hexagonal Ti3Ni in P63/mmc, #194 | MACE-MPA-0 (machine-learned potential) | cell volume per atom 15.0 Å3/atom
monoclinic Sr5SnSe6 in C2/m, #12, (010) surface, 6.5 Å film | GGA-PBEsol | calculated E_gap 0.83 eV
orthorhombic Co2Pt2Cu in Imm2, #44, (010) surface, 7.2 Å film | GGA-PBEsol | WF 5.14 eV
tetragonal Ti4MoNi in P4/mmm, #123, (110) surface, 8.7 Å film | GGA-PBEsol | E_surf 2.05 J/m²
monoclinic LiCrBr4 in P2/m, #10, nanosheet, 2 layers | LDA+U | conduction band minimum below the vacuum level 5.69 eV
orthorhombic BaZnGa in Pnma, #62 | GGA-PBEsol | bulk modulus 37 GPa
cubic MgPt3 in Pm-3m, #221, (111) surface, 4.5 Å film | SCAN+rVV10 (remark: doubtful: it includes the strain energy of another functional's geometry) | E_surf 2.03 J/m²
monoclinic Cs3KAg2As2 in Pm, #6 | HSE06 | ρ_calc 4.612 g/cm3 | mean NN distance 3.111 Å | a-axis lattice constant 6.722 Å | length of lattice vector b 6.414 Å | unit-cell parameter c 6.992 Å | angle between the a and c axes of the conventional cell 106.3 °